{"compound": "Al(CH3)F2 on Al-terminated NiAl(100)", "method": "optB88-vdW//rev-vdW-DF2", "remark": "the same calculation in rev-vdW-DF2 missed its lab check on binding energies", "harmonic ΔG_ads at 200 °C, 10 Pa [eV]": -1.29, "harmonic ΔG_ads at 300 °C, 10 Pa [eV]": -1.02, "harmonic ΔG_ads at 400 °C, 10 Pa [eV]": -0.77}